Computed values

formula, system, functional, transition-state Bader charge of the reacting Y atom [e], transition-state Bader charge of the reacting F atom [e], transition-state Bader charge of the reacting Si atom [e], transition-state Bader charge of the reacting C atom [e]
(010) YF3 surface, "ligand transfer F* + Si(CH3)4 → CH3* + SiF(CH3)3, which hands CH3 to a top Y atom (originally bonded to 8 F), 1.66 nm² surface cell", r2SCAN+rVV10, 2.37, -0.90, 2.94, -0.53